- a-WO₃ vs. a-SiO₂ substrate pair (the former modeling W native oxide with 4.1 OH/nm², the latter with 4.1 OH/nm²), initial uptake of trichloro(cyclopentadienyl)hafnium with no inhibitor, precursor at 10 Pa: transition-state theory on optB88-vdW//r²SCAN+rVV10 (no better than guessing on published processes) (remark: r2SCAN+rVV10 missed its lab check on sticking probabilities; first steps on ideal surfaces, not a film's selectivity; one patch of a glass that a learned potential made; the slab has a lower form; this approach missed its lab check on selectivity; uptake on SiO2 may be too low) log₁₀ of the uptake-rate ratio of oxidized W to SiO₂ at 150 °C 0.1, log₁₀ of the uptake-rate ratio of oxidized W to SiO₂ at 250 °C 0.3, log₁₀ of the uptake-rate ratio of oxidized W to SiO₂ at 350 °C 0.2